At the HSE06 level, AlNaTe2 (space group #23) shows a theoretical energy band gap of 2.81 eV.
According to r²SCAN+rVV10, AlNO4 (space group #67) has a net magnetic moment μ of 0.00 μ_B/atom.
According to r²SCAN+rVV10, SnSb2Se3S (space group R3m) has a net magnetic moment μ of 0.00 μ_B/atom.
According to r²SCAN+rVV10, Rh2S5Zr (space group #12) has a formation enthalpy of -1.02 eV per atom.
According to r²SCAN, Mo4N3TiVZr2 (space group #123) has a net magnetic moment μ of 0.00 μ_B/atom.
At the r²SCAN level, Fe3NaO9Zr2 (space group #165) shows a stabilization energy of the most stable spin configuration found, collinear or not, relative to the trial's own configuration of 9.8 meV per magnetic atom, an energy gain of noncollinear order at fixed geometry of 19.9 meV per magnetic atom, a spin-spin angle θij of the nearest noncollinear pair of 120 degrees, a noncollinear stabilization energy relative to the most stable collinear configuration of 9.8 meV per magnetic atom, an energy lowering from the most stable planar or collinear to a non-coplanar spin structure of 0.0 meV per magnetic atom and a stabilisation of the most favourable collinear or non-collinear magnetic structure with respect to FM of 253 meV per magnetic atom.
At the r²SCAN level, CuHKMoO5 (space group #62) shows a net magnetic moment μ of 0.00 μ_B/atom.
At the r²SCAN level, AlBe2N4P (space group #121) shows a shear modulus of 176 GPa and a Young's modulus of elasticity of 421 GPa.
At the r²SCAN level, Ba2GeO3 (space group #6) shows a formation enthalpy of -2.44 eV per atom.
At the r²SCAN+U+rVV10 level, O7V2W (space group #14) shows a formation enthalpy of -2.32 eV per atom.
At the r²SCAN level, the (001) surface of K12Ga5Ge7H41 (space group Pm) shows a surface energy of 0.15 J/m².
According to r²SCAN+U, Al2CuO4 (space group #82) has a theoretical energy band gap of 1.96 eV.
At the r²SCAN+U level, Lu2Mn2O5 (space group #58) shows a volume of 13.1 Å³/atom.
At the HSE06 level, Ir2MgO12Si4 (space group #2) shows a theoretical lowest direct bandgap of 3.77 eV.
At the r²SCAN+U+rVV10 level, Ba4CdMoO12RuSc (space group #59) shows a net magnetic moment μ of 0.00 μ_B/atom.
At the r²SCAN+U level, SrMgVF6 (space group Cccm) shows a calculated density of 3.76 g/cm^3.
According to r²SCAN, Ni2In-type Co2Ge has a calculated density of 9.17 g/cm^3, an atomization energy per atom of 4.35 eV per atom and a N(EF) of 0.609 per eV per atom. Experimentally, Co2Ge (P63/mmc) has a density of 8.91 g/cm³ (hexagonal).
According to r²SCAN+rVV10, Nb2Se5 (space group P21/m) (remark: the magnetic order is undecided) has a net magnetic moment μ of 0.13 μ_B/atom.
At the r²SCAN level, BiCaCu (space group #194) shows a bulk modulus of 51 GPa.
At the r²SCAN level, Mg3RuO5 (space group Cmcm) (remark: the magnetic order is undecided) shows a net magnetic moment μ of 0.00 μ_B/atom.
At the r²SCAN level, Ag2HfO5Si (space group #63) shows a theoretical energy band gap of 1.43 eV.
At the r²SCAN+rVV10 level, Zn4HfN4 (space group C2/c) shows a formation enthalpy of -0.56 eV per atom.
At the r²SCAN level, Cr2GeNiO6 (space group #146) (along: 0 0 1) shows an ideal strength in tension of 45.6 GPa and a critical strain at the ideal tensile strength of 18 %.
At the r²SCAN+DMFT at 600 K with a fixed double counting level, Co2Mg3Ru (space group #227) (double counting: fixed, bands: r2scan, kelvin: 600) shows a share of the density of states projected onto magnetic ions at the poorer gap edge in dynamical mean-field theory (0 if there is no gap or a wide band sets it) of 0.00 %.